Simulation summary

[dielectric-dependent PBE0] interface between amorphous Al₀.₉Sc₀.₁O₁.₅ and Ge (remark: a learned potential made the glass; this method failed its lab check): calculated dielectric film band gap (Eg) = 7.001 eV
[r2SCAN+rVV10] tetragonal CuInS₂(101) on tetragonal ZnSnP₂(101), fit 2: work of separation = 1.13 J m⁻², min. cross-interface atomic distance = 2.19 Å, interfacial dipole shift = 0.20 eV